Computed values

Within LDA, tetragonal PdZn8 in I4/mmm is found to have a density of states within about 0.2 eV of the Fermi energy of 0.233 states/eV per atom.

Within HSE06, tetragonal ordered Cd0.4Hg0.4Zn0.2S(100) in I-4m2 (4.0 Å film) is found to have a valence band maximum below the vacuum level of 6.27 eV.

Within WC, the neutral point defect N_i in orthorhombic CaFe2Al3 in Cmcm (24-atom cell, from the pure elements) (remark: doubtful: it includes the strain energy of another functional's geometry) is found to have a formation energy E_f of -1.89 eV.

Within HSE06, a neutral Br vacancy (next to 1 Ca and 2 Pb) in a sheet of Ca2PbBr6 (27-atom cell) is found to have a distance between the outermost atomic planes of 3.384 Å, an average outward relaxation of the first-neighbor shell around the defect of -0.059 Å and a maximum host-atom displacement Δr_max of 0.399 Å.

The neutral point defect Pt_Ni in rhombohedral CoPtNiSi3 in R3m (24-atom cell) was studied in HSE12s, where its density of states within about 0.4 eV of the Fermi energy equals 0.358 states/eV per atom.

F substituting for O (5-fold site) in RbLiCrO4 in P31c (12.5% F) was studied in r2SCAN, where its total spin magnetic moment of the cell equals 1 Bohr magnetons and its highest spin moment of any atom equals 0.839 Bohr magnetons.

cubic Mn2FeAs(110) in F-43m (8.0 Å film) was studied in r2SCAN (remark: doubtful: it includes the strain energy of another functional's geometry), where its E_surf equals 1.92 J m-2.

Within HSE06, monoclinic Nb2W8Mo(001) in C2/m (20.5 Å film) is found to have an E_vac − EF of 3.91 eV.

A neutral Mo vacancy (site 2 of 2) in ZnMoO4 in C2/m (24-atom cell, from the pure elements) was studied in PET-MAD-S 1.6 (machine-learned potential), where its formation energy E_f equals 11.23 eV.

orthorhombic La2Pd4ZnAl3 in C222 was studied in r2SCAN, where its density of states within about 0.4 eV of the Fermi energy equals 0.649 states/eV per atom.

A neutral Li interstitial in SrLa2RuO6 in R-3 (30-atom cell) was studied in r2SCAN+D3(BJ), where its total spin magnetic moment of the cell equals 5 Bohr magnetons and its highest spin moment of any atom equals 1.318 Bohr magnetons.

orthorhombic Sr3AgIn(001) in Cmcm (8.5 Å film) was studied in PBEsol, where its density of states within about 0.2 eV of the Fermi energy equals 0.885 states/eV per atom.

Within HISS, the point defect As_Se (next to 1 Y) in monoclinic Ba2YInSe5 in P21 (1 in 20) is found to have a calculated occupied-unoccupied gap of 1.299 eV, a total spin magnetic moment of the cell of 1 Bohr magnetons and a highest spin moment of any atom of 0.522 Bohr magnetons.

An atomically thin sheet of monoclinic Sb2CrS6 in C2/m (1 layer) was studied in r2SCAN+rVV10, where its net magnetization equals 0.25 μB/atom.

BaSr3In2Ga2O10 in P1 was studied in r2SCAN, where its conduction-band effective mass equals 0.31 m0.

monoclinic ordered In0.2Al0.8As0.6Sb0.4 in Cm was studied in HSE06, where its cell volume per atom equals 26.3 Å3/atom.